{"formula": "O_i near the a-HfO₂/a-InGa₃Zn₂O₈ interface", "case": "0.4 Å into the amorphous InGa3Zn2O8 from interface 2, bonded to 1 Ga + 1 Hf + 1 O at charge 0, bonded to 1 Ga + 2 Hf + 1 Zn at charge -2", "xc": "HISS", "remark": "one site in one model; shallow levels aren't counted", "stable charge state at the VBM of amorphous InGa₃Zn₂O₈ [e]": 0.00, "stable charge q with the Fermi energy at the amorphous InGa₃Zn₂O₈ conduction-band edge [e]": -2}